Calculated properties

tetragonal Cu4NiPd(110) (No. 123), 9.4 Å film; DFT (PBEsol); surface energy 1.93 J/m2
monoclinic AsBi2In2Sr2 (No. 12), neutral In monovacancy (VIn), 28-atom cell, from the pure elements; HSE06 hybrid DFT (remark: doubtful: it includes the strain energy of another functional's geometry); formation energy 0.77 eV
Ta2Nb4MoC7 (R-3m), B substituting for C (site 2 of 4), 14.3% B; DFT (PBEsol); density of states within about 0.4 eV of the Fermi level 0.386 states/eV per atom
orthorhombic Al3As3In2Sb2 (No. 44), substitutional Te impurity at the Sb site (TeSb) (next to 4 Al), 1 in 10; HSE06 hybrid DFT; calculated widest gap near the Fermi level 0.883 eV; calculated gap between filled and empty levels 0.000 eV
monoclinic FeF2 (iron(II) fluoride) (No. 12), (110) facet, 12.0 Å film; HISS (remark: not the ground state); largest spin moment on one atom 3.670 μB
tetragonal InSb (indium antimonide) (No. 136), (101) facet, 12.0 Å film; PBEsol+D3(BJ); calculated band gap 0.60 eV [measured: bulk InSb (sphalerite, F-43m): band gap 0.17 eV (300 K, direct)]
monoclinic Cu7Ni5 (No. 12); r2SCAN meta-GGA; lattice constant a 10.57 Å; lattice constant b 3.533 Å; lattice constant c 7.872 Å
orthorhombic Mg3S2Se(010) (No. 71), 5.3 Å film; r²SCAN+D4; electron affinity 2.36 eV
Hf4Te3SeH4I4 (R3m); SCAN+rVV10 (remark: doubtful: it includes the strain energy of another functional's geometry); energy of mixing from HfTeHI and HfSeHI in the R3m structure 2.323 meV/atom
tetragonal FeK2O6Ti (No. 99), substitutional Nb impurity at the Ti site (NbTi), 1 in 4; r2SCAN meta-GGA; largest spin moment on one atom 2.127 μB
rhombohedral Br3RhTe6 (No. 167), substitutional Se impurity at the Te site (SeTe), 8.33% Se; r²SCAN+D3(BJ); lattice constant a 14.75 Å; lattice constant c 9.755 Å; mean distance from the doped site to its 4 nearest neighbours 2.747 Å; change in volume per atom -1.288 %
zircon-type ZrSiO4, substitutional Li impurity at the Zr site (LiZr), 1 in 6; MS-PBEl; net spin moment of the cell 3.001 μB; largest spin moment on one atom 0.331 μB
CuInSn (F-43m), (110) surface, 17.8 Å film; r2SCAN meta-GGA; surface energy 0.64 J/m2
hexagonal Co3Si2Zr (No. 191); r²SCAN+SOC; density of states within about 0.4 eV of the Fermi level 0.564 states/eV per atom
trigonal Ba3Hf2InO9 (No. 164), substitutional Ca impurity at the Ba site (CaBa) (site 1 of 2), 1 in 6; r2SCAN meta-GGA; lattice constant a 5.903 Å; lattice constant c 7.264 Å; change in volume per atom -1.795 %
BaNi3P2 (C2/m); DFT (PBEsol) (remark: without LO-TO splitting); highest zone-center phonon 402 cm-1
Ga2SeS (Cm); r²SCAN+D3(BJ)-ATM; energy of mixing from GaSe and GaS in the R3m structure 4.916 meV/atom
stillwellite-type AsBBaO5, neutral B interstitial (B_i), 24-atom cell, from the pure elements; revTPSS (remark: doubtful: it includes the strain energy of another functional's geometry); formation energy -0.22 eV
tetragonal CuIn5S4Se4 (No. 111), substitutional Sb impurity at the Se site (SbSe), 1 in 8; GAM (remark: doubtful: it includes the strain energy of another functional's geometry); substitution energy 1.64 eV
Hf3PtS8, two-dimensional (2D) nanosheet; HSE06 hybrid DFT; ionization potential 6.84 eV
tetragonal CoTa2Ti2 (No. 139), neutral Co-on-Ta antisite defect (CoTa), 25-atom cell; r2SCAN meta-GGA (remark: doubtful: the average over energy may be far from the value at the Fermi level itself, and can even change the other way); density of states within about 0.4 eV of the Fermi level 0.906 states/eV per atom
MgSc2InN (P4/mmm), neutral Sc-on-Mg antisite, 30-atom cell; BEEF-vdW; density of states within about 0.4 eV of the Fermi level 0.291 states/eV per atom
monoclinic BaIn4Sb2 (No. 12); DFT (PBEsol); lattice constant a 11.91 Å; lattice constant b 5.088 Å; lattice constant c 8.938 Å; density 6.639 g/cm³; mean distance to the nearest neighbour 2.994 Å; β of the conventional cell 129.1 °
trigonal CN2O2Y2(11-20) (No. 164), 9.2 Å film; HSE12; electron affinity 1.11 eV